## CuI6ORu2 (#10)
r²SCAN+rVV10 results
E_form: -0.2 eV/atom

## Ge13Si4 (#227), no spin
r²SCAN results
E_form: 0.1 eV/atom

## Mg2ScTi3S8 (R-3m)
r²SCAN results
E_form: -1.7 eV/atom

## AgO5SmU (#2)
r²SCAN results
E_form: -2.9 eV/atom

## C2Mn3V4 (#139)
r²SCAN results
E_form: -0.4 eV/atom

## BiO5Ti2 (#2)
r²SCAN+U+rVV10 results
E_form: -2.7 eV/atom

## Ni3Sc3Y2 (#57)
r²SCAN results
E_form: -0.3 eV/atom

## SiO2 (P2/m)
r²SCAN results
E_form: -2.8 eV/atom
experimental value: SiO2 (low-quartz, P3121): formation enthalpy = -910.6 kJ/mol (298 K)

## AlMnNi (#107)
r²SCAN results
E_form: -0.4 eV/atom

## As5La3Mo (#14)
r²SCAN+rVV10 results
E_form: -1.2 eV/atom

## B18Cl32Co3N18Ni4V9 (#156)
r²SCAN+rVV10 results
E_form: -1.4 eV/atom

## Al5Fe2Ge3 (#51)
r²SCAN results
E_form: -0.1 eV/atom

## GeIn4Sb2Te (#121)
r²SCAN+rVV10 results
E_form: -0.2 eV/atom

## B2WZr2 (#127)
r²SCAN results
E_form: -0.5 eV/atom

## iron distannide (#140)
r²SCAN results
E_form: 0.1 eV/atom

## Sn5SrZn (#156)
r²SCAN results
E_form: -0.3 eV/atom